Calculations on an O atom (bonded to 1 Ga and 3 Zn; 3.64 Å from the defect) at an O vacancy holding one H (charge +1; as H on metal; the missing O was bonded to 1 Ga and 2 Zn; nearest metals Zn at 2.1 Å, Ga at 2.2 Å, Zn at 2.5 Å, Zn at 3.3 Å and Ga at 3.8 Å) in underdense amorphous InGaZnO4 of density 5.53 g/cm³ with r2SCAN (remark: such values missed their lab check; a learned potential made the glass; includes a lasting rearrangement of the glass) yield a quadrupole coupling C_Q of ¹⁷O of 2.06 MHz and a field-gradient asymmetry η of 0.58.